According to PBEsol, In5P2As3 [C2, monoclinic] has a formation energy of -0.20 eV per atom.
According to PBEsol, Co3Au3Sn2 [P-6m2] (+3% biaxial strain in the (0001) plane) has a (0001) out-of-plane strain of -3.239 %.
At the PBE level, the Fe-Co-Ni compound Fe2Co3Ni [P3m1, trigonal] shows a V/N of 11.3 A^3/atom.
According to PBE, niobium oxide (Nb2O5) [Pbam, orthorhombic] (-0.75% isotropic strain within the (001) plane) has an E_strained − E_unstrained of 0.543 meV atom⁻¹ and an average in-plane stress (σxx + σyy)/2 (tensile > 0) of -0.576 GPa.